Simulation summary

HSE06 gives Be on Al's site next to Ge on Al's site in wurtzite AlN (space group P63mc) (charge -1, spin 1/2, about Cs symmetry, nucleus: N with 1 Be at 1.79 Å, 2 Al at 1.89 Å and 1 Ge at 1.95 Å, 1.95 Å from the atom with the most spin) (remark: this charge is never the stable one) a ¹⁴N Fermi contact hyperfine constant of 57.5 MHz, a dipolar hyperfine coupling T of ¹⁴N (A∥ = A<sub>iso</sub> + 2T) of 6.66 MHz, a ¹⁴N nuclear quadrupole coupling constant of 1.68 MHz, a nuclear quadrupole coupling asymmetry η of 0.20, a spin-up minus spin-down electron count in the atom's Voronoi cell of 0.136 electrons and an atomic s spin population ρ<sub>s</sub> (PAW sphere) of 0.019 electrons. DD-PBE0 on HSE06 geometries gives a complex of carbon substituting for nitrogen and magnesium substituting for boron in BN (space group No. 216) (charge -1, spin 1/2, about C3v symmetry, nucleus: N with 3 B at 1.50 Å and 1 Mg at 1.83 Å, 3.04 Å from the atom with the most spin, mean of 3 alike) a ¹⁴N Fermi contact hyperfine constant of 2.07 MHz, a dipolar hyperfine coupling T of ¹⁴N (A∥ = A<sub>iso</sub> + 2T) of 0.93 MHz, a ¹⁴N nuclear quadrupole coupling constant of -3.39 MHz and a spin-up minus spin-down electron count in the atom's Voronoi cell of 0.012 electrons. r²SCAN on HSE06 geometries gives a complex of boron substituting for gallium and fluorine in an interstitial position in hexagonal GaN (charge 0, spin 1/2, about Cs symmetry, nucleus: N with 3 Ga at 1.90 to 1.92 Å and 1 F at 2.00 Å, with the most spin) (remark: in a test radical the isotropic part was over 25% off the all-electron value) a ¹⁴N Fermi contact hyperfine constant of 63.1 MHz and a dipolar hyperfine coupling T of ¹⁴N (A∥ = A<sub>iso</sub> + 2T) of 41.1 MHz. HSE06 predicts that N on O's site next to S on O's site in beta-Ga2O3 (space group C2/m) (charge 0, spin 1/2, on the O site with 3 Ga at a mean 1.91 Å and the O site with 3 Ga at a mean 1.87 Å, about C1 symmetry, nucleus: N with 3 Ga at 1.86 to 1.94 Å, part of the defect and with the most spin) (remark: this charge is never the stable one) has a ¹⁴N Fermi contact hyperfine constant of 33.3 MHz, a dipolar hyperfine coupling T of ¹⁴N (A∥ = A<sub>iso</sub> + 2T) of 40.9 MHz, a ¹⁴N nuclear quadrupole coupling constant of 4.13 MHz, a nuclear quadrupole coupling asymmetry η of 0.09, a spin-up minus spin-down electron count in the atom's Voronoi cell of 0.870 electrons and an atomic s spin population ρ<sub>s</sub> (PAW sphere) of 0.023 electrons. PBEsol on HSE06 geometries gives vanadium substituting for silicon in β-Si<sub>3</sub>N<sub>4</sub> (charge -2, spin 3/2, about Cs symmetry, nucleus: N with 2 Si at 1.63 to 1.65 Å and 1 V at 1.98 Å, 1.98 Å from the atom with the most spin, mean of 2 alike) a ¹⁴N Fermi contact hyperfine constant of -2.93 MHz, a dipolar hyperfine coupling T of ¹⁴N (A∥ = A<sub>iso</sub> + 2T) of 0.32 MHz, a ¹⁴N nuclear quadrupole coupling constant of 1.07 MHz and a spin-up minus spin-down electron count in the atom's Voronoi cell of 0.068 electrons. HSE06 predicts that a complex of lithium substituting for magnesium and nitrogen substituting for oxygen in periclase (MgO) (charge 0, spin 1, about C2v symmetry, nucleus: N with 5 Mg at 2.19 to 2.25 Å and 1 Li at 2.28 Å, part of the defect and with the most spin) has a ¹⁴N Fermi contact hyperfine constant of 11.0 MHz, a dipolar hyperfine coupling T of ¹⁴N (A∥ = A<sub>iso</sub> + 2T) of -19.4 MHz, a ¹⁴N nuclear quadrupole coupling constant of -7.42 MHz, a nuclear quadrupole coupling asymmetry η of 0.00, a spin-up minus spin-down electron count in the atom's Voronoi cell of 1.579 electrons and an atomic s spin population ρ<sub>s</sub> (PAW sphere) of 0.029 electrons.